We ran AM05 on an In-for-Pd substitution (site 2 of 3) in rhombohedral Zr-Pd compound Zr3Pd4 (R-3) (substitution level 1/16) and found that its electronic DOS in a window of about ±0.4 eV centered on the Fermi energy is 0.858 states/eV per atom. When CaRh4P3 (P4/mmm) is calculated with GGA-PBEsol, the electronic DOS in a window of about ±0.4 eV centered on the Fermi energy is 0.367 states/eV per atom. When orthorhombic calcium titanium oxide CaTi2O4 (Cmcm) is calculated with OFR2, the electronic DOS in a window of about ±0.4 eV centered on the Fermi energy is 0.423 states/eV per atom. We ran AM05 on Ta2C (Pnma) and found that its electronic DOS in a window of about ±0.4 eV centered on the Fermi energy is 0.259 states/eV per atom. We ran r2SCAN meta-GGA on a Zn-for-Al substitution (4-fold site) in monoclinic Al2In4N5As (Cm) (substitution level 1/6) and found that its electronic DOS in a window of about ±0.4 eV centered on the Fermi energy is 0.036 states/eV per atom. We ran GGA-PBEsol on a K-for-La substitution in tetragonal La-Fe-In compound La2FeIn8 (P4/mmm) (substitution level 1/8) (remark: not the ground state) and found that its electronic DOS in a window of about ±0.4 eV centered on the Fermi energy is 0.639 states/eV per atom, its spin polarization ratio near the Fermi energy is -31.01 % and its largest local magnetic moment (spin contribution) is 1.844 Bohr magnetons. We ran GGA-PBEsol on Pu3Al (P4mm) and found that its electronic DOS in a window of about ±0.4 eV centered on the Fermi energy is 2.461 states/eV per atom and its largest local magnetic moment (spin contribution) is 3.553 Bohr magnetons. When a neutral Sr vacancy (site 1 of 3) in monoclinic strontium calcium silicide Sr9CaSi6 (C2/m) (32-atom host supercell) is calculated with HSE12s, the electronic DOS in a window of about ±0.4 eV centered on the Fermi energy is 0.533 states/eV per atom. We ran r²SCAN+D3(BJ) on rhombohedral tantalum molybdenum sulfide Ta4MoS10 (R3m) and found that its electronic DOS in a window of about ±0.4 eV centered on the Fermi energy is 0.497 states/eV per atom. When Li substituting for Ag in AgGa2Se4 (P-42m) (1 in 4) is calculated with GGA-PBEsol, the electronic DOS in a window of about ±0.4 eV centered on the Fermi energy is 0.402 states/eV per atom. When a neutral Al antisite on the Ge site in cubic tantalum aluminum germanide Ta6AlGe (Pm-3) (32-atom host supercell) is calculated with HSE06 hybrid DFT, the electronic DOS in a window of about ±0.4 eV centered on the Fermi energy is 0.913 states/eV per atom. When a P-for-Si substitution (site 1 of 3) in tetragonal iron titanium silicide Fe4TiSi3 (P4/mmm) (substitution level 1/12) is calculated with GGA-PBEsol, the electronic DOS in a window of about ±0.4 eV centered on the Fermi energy is 0.586 states/eV per atom. When tetragonal tantalum palladium antimonide TaPd9Sb2 (P4/mmm) is calculated with HSE06 hybrid DFT, the electronic DOS in a window of about ±0.4 eV centered on the Fermi energy is 0.393 states/eV per atom. When F substituting for O in IrO2 (Pa-3) (1 in 16) is calculated with r2SCAN meta-GGA, the electronic DOS in a window of about ±0.4 eV centered on the Fermi energy is 0.593 states/eV per atom. We ran DFT-LDA on a Sc-for-Y substitution in tetragonal yttrium zirconium nitride Y2ZrN3 (I4/mmm) (substitution level 1/10) and found that its electronic DOS in a window of about ±0.4 eV centered on the Fermi energy is 0.188 states/eV per atom. We ran HSE12 on a neutral Ni-on-Pd antisite (next to 4 Au, 4 In and 3 Pd) in PdNiAuIn2 (P3m1) (30-atom cell) and found that its electronic DOS in a window of about ±0.4 eV centered on the Fermi energy is 0.338 states/eV per atom.